Simulation summary

| crystal | symmetry | system | observed | theory | remark | result |
|---|---|---|---|---|---|---|
| Pd5Pt | P-62m | on the lattice of Pd5Ni | - | MACE-MPA-0 (machine-learned potential) | - | VRH shear modulus G 57.66 GPa; Hill Young's modulus E_H 158.1 GPa; c11 279.9 GPa; c12 183.7 GPa; c13 141.5 GPa; c33 347.9 GPa |
| AtO₄Y₃ | P4/mmm | - | - | r²SCAN | - | average volume per atom 18 A^3/atom |
| SnC | R3m | - | - | r²SCAN | - | density 6.747 g/cm³; average nearest-neighbor distance 2.185 angstrom; lattice parameter a 3.569 angstrom; unit-cell parameter c 78.75 angstrom; average of the 4 shortest interatomic distances from the Sn site 2.186 angstrom |
| F₂O₃Te₂ | P1̄ | +3.6% uniaxial strain along [100], other dimensions held | - | rev-vdW-DF2 | - | energy at which optical absorption first reaches 10 per micrometre 3.554 eV; reflectance (589 nm) 16.25 %; 589 nm refractive index 2.350; imaginary part of the refractive index at 589 nm 0.000; 193 nm refractive index 2.074; imaginary part of the refractive index at 193 nm 1.394 |
| Al₂B₂GaSb₅ | R3m | at 2 GPa | - | MACE-MPA-0 (machine-learned potential) | - | average volume per atom 24 A^3/atom |
| Ag₃Ga₂InS₅Se | P1 | - | - | r²SCAN | - | calculated minimum direct band gap 1.181 eV |
| Mn₇Pt | P6̄m2 | - | - | PBEsol | - | bulk elastic modulus 310 GPa |
| InO₈Zn₆ | Fm3̄m | - | - | r²SCAN | - | E_f -1.3 eV atom⁻¹ |
| Cl₇FeW | P1 | - | - | PET-OMat-S+D3(BJ) (machine-learned potential) | without LO-TO splitting | highest phonon wavenumber at q = 0 (without LO–TO splitting) 408 cm⁻¹ |
| Cu2Pt | P-3m1 | - | - | PBEsol | - | θ_D^el 337.6 K |
| SSe₃Sn₂ | P3m1 | - | - | r2SCAN+D3(BJ) | - | average volume per atom 25 A^3/atom |
| silicon | P4₂/mnm | - | - | optPBE-vdW | - | median ħω of optical transitions 3.768 eV; relative total energy (P43212 phase taken as zero) -41.19 meV per atom |
| GdLiMg₂ | I4/mmm | - | - | HSEsol | - | average volume per atom 24 A^3/atom |
| cubic cobalt(II) oxide | Fm3̄m | +0.8% biaxial strain in the (110) plane | - | LDA | not the ground state | magnetic moment per atom 1.2 μB per atom |
| Au₂GaInY₄ | R3̄m | - | - | PET-OMat-S (machine-learned potential) | - | c11 87.20 GPa; c12 75.41 GPa; c13 44.68 GPa; c33 111.8 GPa; c44 -0.23 GPa |
| CrFeCo4Al2 | R-3m | - | - | optB88-vdW | doubtful: it includes the strain energy of another functional's geometry | E_f -0.3 eV atom⁻¹ |
| AgH₄C₂N₃S₂ | P2₁/c | - | - | rVV10 | - | m_e* 1.80 m₀ |
| CoCu | R3̄m | at 10 GPa | - | SCAN+rVV10 | - | magnetic moment per atom 0.9 μB per atom |
| NbPtSnTe₆ | R3 | +2% biaxial strain in the (0001) plane, other dimensions held | - | r2SCAN+rVV10 | - | average nearest-neighbor distance 2.759 angstrom; shortest Nb–X distance (X in the first shell) 2.776 angstrom; largest Nb–ligand distance in the first coordination shell 2.824 angstrom |
| MgAlInS2Te2 | C2 | - | - | PET-MAD-S 1.6 (machine-learned potential) | - | E_f -0.9 eV atom⁻¹ |
| AgCo₈NiPt₂ | P2/m | - | - | HSE06 | - | magnetic moment per atom 1.5 μB per atom |
| Ag₃Hf₅ | P4/mmm | - | - | PET-OMat-S (machine-learned potential) | - | bulk elastic modulus 108 GPa |
| Ca₂HfIr₄Ti₃ | C222 | - | - | PBEsol | - | E_f -0.6 eV atom⁻¹ |
| AsCaHMn | P4/nmm | - | - | r²SCAN | doubtful: it includes the strain energy of another functional's geometry | E_f -0.7 eV atom⁻¹ |
| AlLaNi | C2/m | +1.12% shear strain between [010] and [100] | - | r2SCAN+rVV10 | - | mean density of states in a window of roughly ±0.2 eV centred on E_F 0.446 states/eV per atom; ΔE vs. the undeformed cell 0.452 meV per atom; shearing stress (τ) 0.627 GPa |
| FePt₅ | C2/m | - | - | PET-OMat-S (machine-learned potential) | without LO-TO splitting | highest phonon wavenumber at q = 0 (without LO–TO splitting) 204 cm⁻¹ |
| C₅FeSe₅ | C2/c | +2% biaxial strain in the (100) plane | - | HSE06 | - | calculated energy gap 2.2 eV |
| Mg6Co2Ag | P-3m1 | - | - | MS2 | doubtful: it includes the strain energy of another functional's geometry | E_f 0.0 eV atom⁻¹ |
| Ca₂P₃Pt₇Sc | I4̄m2 | - | - | PBEsol | - | mean density of states in a window of roughly ±0.4 eV centred on E_F 0.305 states/eV per atom |
| orthorhombic chromium monoboride | - | +1.5% shear strain between [001] and [010] | unstrained CrB (orthorhombic, Bf type, Cmcm): band gap = 0 eV (metallic, no gap) | HSE06 | - | calculated energy gap 0.0 eV |
| CCoY | P4₂/mmc | - | - | WC | - | magnetic moment per atom 0.1 μB per atom |
| Al5BP6 | C2/m | - | - | SevenNet-0 (machine-learned potential) | without LO-TO splitting | highest phonon wavenumber at q = 0 (without LO–TO splitting) 387 cm⁻¹ |